Simulation summary

crystal, symmetry, system, functional, result
TiTaSi₂, P2/m, on the lattice of TiTaAl2, r²SCAN, calculated electronic band gap 0.00 eV
Ga₂Al₂Bi₃Sb, C2, -, PBEsol, aggregate shear-wave velocity V_S 1.931 km s⁻¹; Debye temperature from elastic wave velocities 203.6 K
Ru₂RhNi, P2/m, -, SevenNet-l3i5 (machine-learned potential), arithmetic mean of the Voigt and Reuss shear moduli 75.83 GPa; Hill-averaged Young's modulus 206.7 GPa; polycrystalline Poisson's ratio ν (Hill average) 0.363; v_L (polycrystal) 5.598 km s⁻¹; aggregate shear-wave velocity V_S 2.595 km s⁻¹; Debye temperature from elastic wave velocities 366.3 K
WNiP, P-62m, -, MACE-MPA-0 (machine-learned potential), cell volume per atom 12.2 A^3/atom
Li₆Br₂I₃Cl, P1, -, evGW0@r2SCAN, calculated electronic band gap 6.90 eV
TiRu₂, Cmmm, -, PET-OMat-S (machine-learned potential), cell volume per atom 14.5 A^3/atom
I2Br, C2, +3% uniaxial strain along [010], HSE12s+SOC, calculated electronic band gap 1.89 eV
LaPtGe, I4₁md, -, r²SCAN, cell volume per atom 23.1 A^3/atom